Simulation summary

compound, system, theory, remark, result
InGaZnO4 (amorphous), "O atom (bonded to 1 In and 2 Ga; 2.58 Å from the defect) at interstitial H (charge +1; as a hydroxyl; nearest metals Ga at 2.4 Å, Ga at 2.7 Å, Zn at 2.7 Å, Ga at 2.8 Å and Ga at 3.2 Å)", r²SCAN, "not checked against measurements; a learned potential made the glass; includes a lasting rearrangement of the glass; without the cell's charged background, about 0.2 eV higher per unit of positive charge; with the core hole its sign may differ", initial-state O 1s binding-energy shift (relative to its element's mean in the defect-free film) 0.55 eV; initial-state O 1s binding-energy shift (relative to the same atom without the defect) 0.22 eV
amorphous In-Zn oxide (In:Zn = 1:5), "O atom (bonded to 3 Zn; 3.93 Å from the defect) at interstitial H (charge -1; as H on metal; nearest metals Zn at 1.7 Å, Zn at 1.7 Å, In at 2.7 Å, In at 3.0 Å and Zn at 3.0 Å)", r²SCAN, "not checked against measurements; a learned potential made the glass; usually not the lowest form at this charge; without the cell's charged background, about 0.2 eV higher per unit of positive charge; with the core hole its sign may differ", initial-state O 1s binding-energy shift (relative to its element's mean in the defect-free film) -0.81 eV; initial-state O 1s binding-energy shift (relative to the same atom without the defect) -0.07 eV
amorphous oxide with a metal composition of In:Ga:Zn = 2:1:2, "O atom (bonded to 1 In and 2 Zn; 3.55 Å from the defect) at an O vacancy (charge +2; the missing O was bonded to 2 In and 2 Zn; nearest metals In at 2.4 Å, Zn at 2.7 Å, In at 2.8 Å, Zn at 3.2 Å and In at 3.6 Å)", r²SCAN, "not checked against measurements; a learned potential made the glass; includes a lasting rearrangement of the glass; without the cell's charged background, about 0.2 eV higher per unit of positive charge; with the core hole its sign may differ", initial-state O 1s binding-energy shift (relative to its element's mean in the defect-free film) -0.21 eV; initial-state O 1s binding-energy shift (relative to the same atom without the defect) -0.10 eV
amorphous Al2O3 on amorphous In3GaZn2O8, model's only O atom bonded to two Al in the amorphous Al2O3 in a stack, PBEsol on HSE06 geometries, atoms' shifts narrowly missed their lab check; one small model of the interface; includes this model's interface dipole, initial-state O 1s binding-energy shift (relative to the mean line inside the amorphous In3GaZn2O8) -1.48 eV
amorphous indium-gallium oxide (1:1 In:Ga), "O atom (bonded to 4 In; 2.42 Å from the defect) at an O vacancy (charge 0; the missing O was bonded to 4 In; nearest metals In at 1.7 Å, In at 2.1 Å, In at 2.5 Å, In at 2.6 Å and Ga at 3.8 Å)", r²SCAN, not checked against measurements; a learned potential made the glass; includes a lasting rearrangement of the glass; with the core hole its sign may differ, initial-state O 1s binding-energy shift (relative to its element's mean in the defect-free film) 0.01 eV; initial-state O 1s binding-energy shift (relative to the same atom without the defect) -0.01 eV
amorphous gallium-zinc oxide (1:5 Ga:Zn), "O atom (bonded to 1 Ga and 3 Zn; 2.72 Å from the defect) at an O vacancy holding one H (charge -1; as H on metal; the missing O was bonded to 2 Ga and 1 Zn; nearest metals Ga at 1.7 Å, Zn at 1.8 Å, Ga at 2.5 Å, Zn at 3.1 Å and Zn at 3.3 Å)", r²SCAN, "not checked against measurements; a learned potential made the glass; metals trap two of the electrons, and in HSE06 such forms are almost never as stable as charge +1; without the cell's charged background, about 0.2 eV higher per unit of positive charge; with the core hole its sign may differ", initial-state O 1s binding-energy shift (relative to its element's mean in the defect-free film) -0.06 eV; initial-state O 1s binding-energy shift (relative to the same atom without the defect) -0.54 eV
amorphous oxide with a metal composition of In:Ga:Zn = 1:2:1, "O atom (bonded to 2 Ga and 1 Zn; to 3 Ga and 1 Zn without the defect; 3.98 Å from the defect) at interstitial H (charge -1; as a hydroxyl; nearest metals Zn at 2.4 Å, Ga at 2.5 Å, Zn at 2.6 Å, Ga at 2.7 Å and Zn at 2.7 Å)", r²SCAN, "not checked against measurements; a learned potential made the glass; it may ionize in a larger cell; metals trap two of the electrons, and in HSE06 such forms are almost never as stable as charge +1; without the cell's charged background, about 0.2 eV higher per unit of positive charge; with the core hole its sign may differ", initial-state O 1s binding-energy shift (relative to its element's mean in the defect-free film) 0.10 eV; initial-state O 1s binding-energy shift (relative to the same atom without the defect) -0.47 eV
amorphous oxide with a metal composition of In:Ga:Zn = 2:2:1, "O atom (bonded to 1 In, 1 Ga and 1 Zn; 2.52 Å from the defect) at interstitial H (charge -1; as H on metal; nearest metals Zn at 1.6 Å, In at 2.3 Å, In at 2.6 Å, Ga at 3.4 Å and In at 3.6 Å)", r²SCAN, "not checked against measurements; a learned potential made the glass; usually not the lowest form at this charge; without the cell's charged background, about 0.2 eV higher per unit of positive charge; with the core hole its sign may differ", initial-state O 1s binding-energy shift (relative to its element's mean in the defect-free film) -0.32 eV; initial-state O 1s binding-energy shift (relative to the same atom without the defect) -0.13 eV
Ga2O3 (amorphous), "O atom (bonded to 3 Ga; 2.53 Å from the defect) at interstitial H (charge +1; as a hydroxyl; nearest metals Ga at 2.3 Å, Ga at 2.3 Å, Ga at 2.8 Å, Ga at 2.8 Å and Ga at 3.2 Å)", r²SCAN, "not checked against measurements; a learned potential made the glass; without the cell's charged background, about 0.2 eV higher per unit of positive charge; with the core hole its sign may differ", initial-state O 1s binding-energy shift (relative to its element's mean in the defect-free film) 0.82 eV; initial-state O 1s binding-energy shift (relative to the same atom without the defect) 0.30 eV
In2O3 (amorphous), "O atom (bonded to 4 In; 3.20 Å from the defect) at an O vacancy holding one H (charge +1; as H on metal; the missing O was bonded to 4 In; nearest metals In at 1.9 Å, In at 2.2 Å, In at 2.3 Å, In at 2.5 Å and In at 3.7 Å)", r²SCAN, "not checked against measurements; a learned potential made the glass; without the cell's charged background, about 0.2 eV higher per unit of positive charge; with the core hole its sign may differ", initial-state O 1s binding-energy shift (relative to its element's mean in the defect-free film) 0.08 eV; initial-state O 1s binding-energy shift (relative to the same atom without the defect) 0.05 eV
amorphous indium-zinc oxide (5:1 In:Zn), "O atom (bonded to 4 In; 3.20 Å from the defect) at interstitial H (charge +1; as a hydroxyl; nearest metals In at 2.5 Å, In at 2.7 Å, In at 2.8 Å, In at 2.8 Å and In at 2.9 Å)", r²SCAN, "not checked against measurements; a learned potential made the glass; without the cell's charged background, about 0.2 eV higher per unit of positive charge; with the core hole its sign may differ", initial-state O 1s binding-energy shift (relative to its element's mean in the defect-free film) 0.10 eV; initial-state O 1s binding-energy shift (relative to the same atom without the defect) 0.15 eV
amorphous indium-gallium oxide (3:1 In:Ga), "O atom (bonded to 4 In; 3.91 Å from the defect) at interstitial H (charge +1; as a hydroxyl; nearest metals In at 2.4 Å, Ga at 2.6 Å, In at 2.7 Å, In at 2.9 Å and Ga at 3.2 Å)", r²SCAN, "not checked against measurements; a learned potential made the glass; without the cell's charged background, about 0.2 eV higher per unit of positive charge; with the core hole its sign may differ", initial-state O 1s binding-energy shift (relative to its element's mean in the defect-free film) 0.64 eV; initial-state O 1s binding-energy shift (relative to the same atom without the defect) 0.29 eV
amorphous oxide with a metal composition of In:Ga:Zn = 1:3:2, "O atom (bonded to 1 Ga and 3 Zn; 3.17 Å from the defect) at interstitial H (charge -1; as a hydroxyl; nearest metals Ga at 2.3 Å, Zn at 2.5 Å, Ga at 2.8 Å, Zn at 2.8 Å and Ga at 2.9 Å)", r²SCAN, "not checked against measurements; a learned potential made the glass; metals trap two of the electrons, and in HSE06 such forms are almost never as stable as charge +1; without the cell's charged background, about 0.2 eV higher per unit of positive charge; with the core hole its sign may differ", initial-state O 1s binding-energy shift (relative to its element's mean in the defect-free film) 0.14 eV; initial-state O 1s binding-energy shift (relative to the same atom without the defect) 0.01 eV
amorphous indium-zinc oxide (1:3 In:Zn), "O atom (bonded to 4 Zn; 2.66 Å from the defect) at interstitial H (charge -1; as H on metal; nearest metals Zn at 1.7 Å, In at 1.9 Å, Zn at 2.6 Å, Zn at 2.8 Å and Zn at 3.2 Å)", r²SCAN, "not checked against measurements; a learned potential made the glass; usually not the lowest form at this charge; without the cell's charged background, about 0.2 eV higher per unit of positive charge; with the core hole its sign may differ", initial-state O 1s binding-energy shift (relative to its element's mean in the defect-free film) -0.15 eV; initial-state O 1s binding-energy shift (relative to the same atom without the defect) -0.05 eV
amorphous In-Zn oxide (In:Zn = 2:1), "O atom (bonded to 3 In; 3.13 Å from the defect) at an O vacancy holding two H (charge 0; as two H on metals; the missing O was bonded to 4 In; nearest metals In at 2.1 Å, In at 2.2 Å, In at 2.7 Å, In at 3.0 Å and In at 3.5 Å)", r²SCAN, not checked against measurements; a learned potential made the glass; the structure isn't a minimum in HSE06; with the core hole its sign may differ, initial-state O 1s binding-energy shift (relative to its element's mean in the defect-free film) -0.11 eV; initial-state O 1s binding-energy shift (relative to the same atom without the defect) 0.03 eV
amorphous oxide with a metal composition of In:Ga:Zn = 3:1:2, "O atom (bonded to 4 In; 2.96 Å from the defect) at an O vacancy holding one H (charge -1; as H on metal; the missing O was bonded to 3 In and 1 Zn; nearest metals In at 1.7 Å, In at 2.1 Å, In at 2.5 Å, In at 2.7 Å and Zn at 3.7 Å)", r²SCAN, "not checked against measurements; a learned potential made the glass; it may ionize in a larger cell; metals trap two of the electrons, and in HSE06 such forms are almost never as stable as charge +1; without the cell's charged background, about 0.2 eV higher per unit of positive charge; with the core hole its sign may differ", initial-state O 1s binding-energy shift (relative to its element's mean in the defect-free film) -0.14 eV; initial-state O 1s binding-energy shift (relative to the same atom without the defect) 0.10 eV